We ran rVV10 on a neutral Sn vacancy in CdSnO3 (R32) (30-atom cell) and found that its total spin magnetic moment of the cell is 4 Bohr magnetons and its highest spin moment of any atom is 0.443 Bohr magnetons. When a neutral native O interstitial (O_i) in cuprite (Cu2O) (24-atom supercell) is calculated with DFT (PBE), the total spin magnetic moment of the cell is 1.913 Bohr magnetons and the highest spin moment of any atom is 0.358 Bohr magnetons. We ran DFT (PBEsol) on a substitutional N dopant (NC) in a sheet of C (1 of 32 replaced) (remark: doubtful) and found that its total spin magnetic moment of the cell is 0.500 Bohr magnetons. We ran DFT (PBE) on a Pt-on-Sc substitution (PtSc) in FeScO3 (R32) (1 of 8 replaced) (remark: not the ground state) and found that its total spin magnetic moment of the cell is 39 Bohr magnetons and its highest spin moment of any atom is 4.001 Bohr magnetons. We ran PBEsol+D3(BJ) on a C-on-N substitution (CN) (site 2 of 2) in orthorhombic MgGeN2 (1 of 16 replaced) and found that its total spin magnetic moment of the cell is 1 Bohr magnetons and its highest spin moment of any atom is 0.343 Bohr magnetons. We ran PW91 on a neutral native Ga interstitial (Ga_i) in ordered In0.8Ga0.2P (Cm) (30-atom supercell) (remark: doubtful) and found that its total spin magnetic moment of the cell is 0.095 Bohr magnetons and its highest spin moment of any atom is 0.008 Bohr magnetons. We ran DFT (PBE) on a Pb-on-Ga substitution (PbGa) in GaScMgO4 (R3m) (1 of 4 replaced) (remark: doubtful: the moment doesn't fit the electron count, so bands are partly filled on this k-mesh) and found that its total spin magnetic moment of the cell is 0.797 Bohr magnetons and its highest spin moment of any atom is 0.360 Bohr magnetons. We ran DFT (PBEsol) on Bi substituting for Si (site 3 of 4) in SiO2 (P1) (25% Bi) and found that its total spin magnetic moment of the cell is 1 Bohr magnetons and its highest spin moment of any atom is 0.244 Bohr magnetons. We ran DFT (PBE) on a neutral Ca vacancy in rorisite (CaFCl) (P4/nmm) (48-atom cell) and found that its total spin magnetic moment of the cell is 2 Bohr magnetons and its highest spin moment of any atom is 0.186 Bohr magnetons. We ran DFT (r2SCAN) on a Mn-on-Bi substitution (MnBi) in a sheet of BiSbTe3 (1 of 4 replaced) and found that its total spin magnetic moment of the cell is 4 Bohr magnetons and its highest spin moment of any atom is 3.926 Bohr magnetons. We ran DFT (LDA) on an O-on-F substitution (OF) in CaF2 (Fm-3m) (1 of 16 replaced) and found that its total spin magnetic moment of the cell is 1 Bohr magnetons and its highest spin moment of any atom is 0.662 Bohr magnetons. When a Li-on-Mg substitution (LiMg) in Mg2CaS3O12 (P6_3/m) (1 of 4 replaced) is calculated with DFT (LDA), the total spin magnetic moment of the cell is 0.999 Bohr magnetons and the highest spin moment of any atom is 0.061 Bohr magnetons.